Computed values

crystal & space group & functional & n-type Fermi-level pinning position below the conduction band edge [eV] & p-type doping limit relative to the valence band maximum [eV] \\
\hline
CsBaPS4 & Pnma & the study of doping limits (r2SCAN, against HSE06's band edges) & 0.98 & 0.11 \\